formula; symmetry; case; functional; remark; result
AlGaBP3; P3m1; neutral Al-on-B antisite defect (AlB), 54-atom cell, from the pure elements; PBEsol; -; defect formation energy -1.77 eV
InRu3Sc2; Cmmm; -; PBEsol; without LO-TO splitting; maximum zone-center phonon frequency (no LO-TO splitting) 254 1/cm